First-principles data

Ba$_2$TiPbO$_6$ (P4/mmm, tetragonal), under an applied pressure of 10 GPa; PBE; a-axis length 4.103 Å; cell length c 8.158 Å; mass density 7.565 g/cc; mean distance to the closest neighbouring atom 2.163 Å; min. Pb–1NN distance 2.052 Å; longest Pb–neighbour distance in the first coordination sphere 2.173 Å
ordered Cd$_{0.25}$Zn$_{0.75}$Se$_{0.5}$Te$_{0.5}$ (Pm, monoclinic), under an applied pressure of 1.5 GPa; r²SCAN; longest Zn–neighbour distance in the first coordination sphere 2.633 Å; (V − V$_0$)/V$_0$ -2.628 %
ZrTa2MoSi8 (C222); PBE; mean atomic volume 14.9 A^3/atom
IrCo (R$\bar{3}$m, rhombohedral), +0.8% uniaxial deformation along [11$\bar{2}$0]; PBE (remark: not the ground state); mean atomic volume 13.0 A^3/atom
niobium digermanide (I4/mmm, tetragonal), Immm starting geometry; PET-OMAD-S (machine-learned potential); total-energy difference E − E_Fddd 81.72 meV atom⁻¹
YbGeP2 (P3m1), on the lattice of EuGeP2; PBEsol; average Fermi velocity 1.939 10⁵ m/s
Cs2IBr (Fm-3m); SevenNet-l3i5 (machine-learned potential); G$_H$ 3.27 GPa; Young's modulus E in the Hill approximation 8.88 GPa; c$_{11}$ 19.31 GPa; c$_{12}$ 5.83 GPa; c$_{44}$ 1.93 GPa; ν$_H$ 0.357
ordered W$_{0.25}$Mo$_{0.75}$Ru$_3$ (Pmm2, orthorhombic), -2% uniaxial deformation along [001]; PBEsol; mean atomic volume 13.7 A^3/atom